| crystal | case | functional | remark | change in mean electron barrier of both interfaces on polarization reversal (Pup − P_down) [eV] | net energy change on reversing the polarization from down to up [J/m^2] |
|---|---|---|---|---|---|
| orthorhombic (Pca2_1) Hf0.5Zr0.5O2(111) ferroelectric capacitor with Ru(0001) electrodes at zero bias | 6 cation planes thick, ordered alloy, hcp Ru strained to fit the film, abrupt single-domain model, polarization counted from cubic fluorite, with Y in place of all the outermost cations and 1/2 O removed for each outermost cation at its top interface | RPBE on r2SCAN+rVV10 geometries | not checked against measurements | -0.32 | -0.14 |